{"formula": "HfGeS3", "sg": "Pnma", "case": "(001) surface", "xc": "r2SCAN", "IP [eV]": 5.9}
{"formula": "Ra2CaWO6", "sg": "Fm-3m", "case": "(110) face", "xc": "r2SCAN+U", "IP [eV]": 5.2}
{"formula": "ZnTa2O6", "sg": "P42/mnm", "case": "(110) surface", "xc": "r2SCAN", "IP [eV]": 7.9}
{"formula": "La2ZnO4", "sg": "Pnma", "case": "(210) surface", "xc": "r2SCAN", "IP [eV]": 4.9}
{"formula": "CaSnTe2", "sg": "C2/c", "case": "(221) surface", "xc": "r2SCAN+rVV10", "IP [eV]": 4.6}
{"formula": "Al4Zr3O12", "sg": "P4/nbm", "case": "(221) face", "xc": "r2SCAN", "IP [eV]": 6.9}
{"formula": "Tl2PbS2", "sg": "R-3m", "case": "(0001) face", "xc": "r2SCAN+rVV10", "IP [eV]": 3.8}
{"formula": "CdZnO2", "sg": "Pna21", "case": "(100) face", "xc": "r2SCAN", "IP [eV]": 5.6}
{"formula": "Ca2ZrTiSi2O10", "sg": "P-1", "case": "(110) face", "xc": "r2SCAN", "IP [eV]": 6.8}
{"formula": "MgNiO2", "sg": "R-3m", "case": "(10-14) face", "xc": "r2SCAN", "IP [eV]": 4.6}
{"formula": "Ag2MgGeS4", "sg": "I-42m", "case": "(001) surface", "xc": "r2SCAN", "IP [eV]": 5.3}
{"formula": "Pt2SnO6", "sg": "C2/m", "case": "(201) face", "xc": "r2SCAN", "IP [eV]": 7.0}
{"formula": "V2SiO5", "sg": "Fddd", "case": "(001) face", "xc": "r2SCAN", "IP [eV]": 4.6}
{"formula": "AlSb", "sg": "Pa-3", "case": "(100) surface", "xc": "r2SCAN+rVV10", "IP [eV]": 5.0, "observed": "AlSb (F-43m): ionisation energy 5.2 eV"}